{"formula": "RuAl (CsCl prototype), Σ5 (310)[001] symmetric tilt GB, Zn on Ru site", "case": "solute on the Ru site 1.7 Å away from the interface plane, boundary area of 0.84 nm² per solute atom", "xc": "r2SCAN", "remark": "not checked against measurements", "segregation energy from a substitutional site in bulk RuAl (negative if bound) [eV]": 0.38}